{"compound": "tetragonal CaPtGe₃", "space_group": "I4mm", "method": "r2SCAN meta-GGA", "unscreened Drude ħω_p [eV]": 4.76, "minimum principal-axis bare plasma energy ħω_p,min [eV]": 4.31, "position of the lowest plasmon resonance [eV]": 15.87, "−ε′/ε″ (633 nm)": 0.01, "solar absorptance of an opaque sample [%]": 42, "T_vis of a 10 nm film [%]": 28}
{"compound": "anti-Th3P4-type Y₄Sb₃", "method": "r²SCAN+rVV10", "K0 [GPa]": 70}
{"compound": "tetragonal Ni₇Sn₂GeAs₂", "space_group": "I4/mmm", "method": "r2SCAN meta-GGA", "computed band gap Eg [eV]": 0.00}
{"compound": "triclinic PbZnBP₂O₉", "space_group": "P1̄", "method": "r2SCAN meta-GGA", "single-crystal elastic constant C45 [GPa]": -4.1, "single-crystal elastic constant C46 [GPa]": -12.1, "single-crystal elastic constant C56 [GPa]": 3.3}
{"compound": "orthorhombic LaZn₂Al₄", "space_group": "Cmmm", "method": "r2SCAN meta-GGA", "ρλ along the worst axis [×10⁻¹⁶ Ω m²]": 20.2}
{"compound": "orthorhombic Sc₂ZrP₃", "space_group": "Pnma", "method": "r2SCAN meta-GGA", "unscreened Drude ħω_p [eV]": 4.09, "minimum principal-axis bare plasma energy ħω_p,min [eV]": 3.81, "position of the lowest plasmon resonance [eV]": 18.07, "solar absorptance of an opaque sample [%]": 56, "T_vis of a 10 nm film [%]": 37, "width of the hyperbolic frequency range [eV]": 0.00}
{"compound": "K2PbCu(NO2)6", "space_group": "Fmmm", "method": "r2SCAN meta-GGA", "modulus of rigidity [GPa]": 11.6, "E [GPa]": 31.4, "Poisson's ratio": 0.35, "D_calc [g cm⁻³]": 3.45, "bulk modulus [GPa]": 34.3, "universal elastic anisotropy index": 3.1}
{"compound": "rhombohedral K₃AuSe₂", "space_group": "R3̄c", "method": "r²SCAN+rVV10", "band gap pressure coefficient [meV/GPa]": 123, "computed dE_g/d ln V [eV]": -2.55, "computed derivative of the smallest direct gap with respect to ln V [eV]": -2.30, "bulk modulus [GPa]": 20.7}
{"compound": "orthorhombic YRuAl₄", "space_group": "Pmma", "method": "r2SCAN meta-GGA", "interband contribution to ε2 at 0.5 eV": 21, "interband contribution to ε2 at 0.75 eV": 18, "interband contribution to ε2 at 1 eV": 17, "interband contribution to ε2 at 1.25 eV": 21, "interband contribution to ε2 at 1.5 eV": 30, "interband contribution to ε2 at 2 eV": 24}
{"compound": "trigonal AcFePuO₆", "space_group": "P312", "method": "r²SCAN+U", "number of 3d electrons per iron atom in filled states": 5.6, "Fe 3d-band center vs. VBM (occupied states) [eV]": -6.08, "number of 6d electrons per actinium atom in filled states": 0.9, "Ac 6d-band center vs. VBM (occupied states) [eV]": -3.23, "number of 5f electrons per actinium atom in filled states": 0.4, "Ac 5f-band center vs. VBM (occupied states) [eV]": -2.57}
{"compound": "tetragonal La₉In₂Ga", "space_group": "P4/mmm", "method": "r2SCAN meta-GGA", "total magnetic moment per atom [μ_B/atom]": 0.17}
{"compound": "rhombohedral LaPdGa₂", "space_group": "R3̄m", "method": "r2SCAN meta-GGA", "σ_abs/V for a small spherical nanoparticle in water at λ = 400–700 nm [μm²/μm³]": 23, "σ_abs/V for a small spherical nanoparticle in water at λ = 700–1350 nm [μm²/μm³]": 6.6}